DFT results

Ba2HfSe4 (I4/mmm), +1.5% biaxial strain in the (001) plane
functional: PBEsol
remark: without LO-TO splitting
highest zone-center phonon: 221 cm-1

InGa2P2As (I-4m2), at 1.5 gigapascals
functional: GFN1-xTB (tight binding)
remark: without LO-TO splitting
highest zone-center phonon: 348 cm-1